Relaxed structures from a DFT study of the reaction Bi (adatom) + Ge (top layer) → Bi (top layer) + Ge (adatom) (incorporation of an adatom) on clean Ge(001)-2×1

They can include metastable forms and reference structures, such as a clean host or a free molecule. Learned potentials proposed many of the starting structures, and made any amorphous part.

A slab (BiGe112H32, net moment 1 μB), relaxed in r2SCAN+rVV10 with the first 64 atoms held:
145
Lattice="16.001 0 0 0 16.001 0 0 0 25" pbc="T T F"
H 2 0.829 6
H 6 0.829 6
H 10.001 0.829 6
H 14.001 0.829 6
H 2 3.171 6
H 6 3.171 6
H 10.001 3.171 6
H 14.001 3.171 6
H 2 4.829 6
H 6 4.829 6
H 10.001 4.829 6
H 14.001 4.829 6
H 2 7.171 6
H 6 7.171 6
H 10.001 7.171 6
H 14.001 7.171 6
H 2 8.83 6
H 6 8.83 6
H 10.001 8.83 6
H 14.001 8.83 6
H 2 11.172 6
H 6 11.172 6
H 10.001 11.172 6
H 14.001 11.172 6
H 2 12.83 6
H 6 12.83 6
H 10.001 12.83 6
H 14.001 12.83 6
H 2 15.172 6
H 6 15.172 6
H 10.001 15.172 6
H 14.001 15.172 6
Ge 2 2 7
Ge 6 2 7
Ge 10.001 2 7
Ge 14.001 2 7
Ge 2 6 7
Ge 6 6 7
Ge 10.001 6 7
Ge 14.001 6 7
Ge 2 10.001 7
Ge 6 10.001 7
Ge 10.001 10.001 7
Ge 14.001 10.001 7
Ge 2 14.001 7
Ge 6 14.001 7
Ge 10.001 14.001 7
Ge 14.001 14.001 7
Ge 0 2 8.414
Ge 4 2 8.414
Ge 8.001 2 8.414
Ge 12.001 2 8.414
Ge 0 6 8.414
Ge 4 6 8.414
Ge 8.001 6 8.414
Ge 12.001 6 8.414
Ge 0 10.001 8.414
Ge 4 10.001 8.414
Ge 8.001 10.001 8.414
Ge 12.001 10.001 8.414
Ge 0 14.001 8.414
Ge 4 14.001 8.414
Ge 8.001 14.001 8.414
Ge 12.001 14.001 8.414
Ge 7.98 0.002 9.821
Ge 12.06 0.001 9.825
Ge 15.982 0 9.824
Ge 4.011 3.998 9.82
Ge 7.956 4.002 9.827
Ge 12.025 3.998 9.82
Ge 15.945 3.998 9.818
Ge 4.053 8.007 9.814
Ge 7.988 7.999 9.833
Ge 12.052 7.996 9.834
Ge 15.99 8.005 9.817
Ge 4.019 11.999 9.83
Ge 7.948 11.999 9.835
Ge 12.013 12.002 9.829
Ge 15.938 12.001 9.823
Ge 4.052 15.999 9.817
Ge 1.97 4.001 11.145
Ge 2.03 8.004 11.143
Ge 1.968 11.998 11.145
Ge 2.026 15.999 11.144
Ge 10.022 15.995 11.142
Ge 9.992 4.024 11.151
Ge 10.023 8.009 11.179
Ge 9.978 11.978 11.168
Ge 5.976 4.006 11.31
Ge 13.981 4 11.319
Ge 6.012 8.031 11.31
Ge 14.036 8.019 11.312
Ge 5.98 11.991 11.342
Ge 13.97 11.999 11.328
Ge 6.019 15.988 11.315
Ge 14.025 15.997 11.333
Ge 1.996 1.999 12.532
Ge 10.029 2.02 12.516
Ge 1.995 6.003 12.531
Ge 1.998 10 12.54
Ge 1.997 13.999 12.532
Ge 10.008 14.002 12.535
Ge 10.021 5.99 12.567
Ge 9.988 9.988 12.588
Ge 5.95 6.022 12.732
Ge 14.019 6.015 12.746
Ge 5.961 1.995 12.756
Ge 14.002 2 12.787
Ge 6.025 10.001 12.825
Ge 13.981 10.006 12.793
Ge 5.994 14 12.792
Ge 13.996 13.997 12.793
Ge 8.041 6.041 14.01
Ge 3.903 1.87 14.133
Ge 11.896 1.862 14.111
Ge 8.074 1.956 14.051
Ge 0.084 2.131 14.128
Ge 0.08 5.881 14.115
Ge 3.906 6.143 14.125
Ge 11.954 6.171 14.079
Ge 3.917 9.869 14.13
Ge 0.074 10.133 14.124
Ge 8.083 13.837 14.125
Ge 0.085 13.87 14.128
Ge 3.907 14.128 14.129
Ge 11.91 14.101 14.138
Ge 11.914 9.836 14.166
Ge 8.127 10.073 14.16
Ge 0.981 -0.001 14.915
Ge 3.013 4.01 14.905
Ge 0.977 8.008 14.914
Ge 3.01 11.995 14.915
Ge 10.989 11.968 14.913
Ge 9.051 15.91 14.944
Ge 11.455 4.039 15.182
Ge 8.55 4.016 15.265
Ge 0.619 4.01 15.732
Ge 3.372 8.006 15.747
Ge 0.619 11.999 15.741
Ge 8.61 11.978 15.722
Ge 3.374 15.998 15.746
Ge 11.434 15.996 15.747
Ge 11.55 7.951 15.797
Bi 8.641 7.942 15.877
Ge 10.042 4.933 16.941
